First-principles data

We ran r²SCAN on Li on Zn's site next to interstitial H in InGaZnO4 (P2/m) (Ga and Zn ordered in rows, charge 0, C1 symmetry, atom: the defect's H, with 1 O and 1 Li as neighbours) and found that its angle at the hydrogen atom between its bonds to O and Li is 89 °, its H...O separation to the closest acceptor toward which the O-H bond is directed is 1.68 Å, its O···O distance to the nearest acceptor that the O–H bond points toward is 2.66 Å and its O–H···O bond angle for the closest acceptor that O–H points towards is 166 °.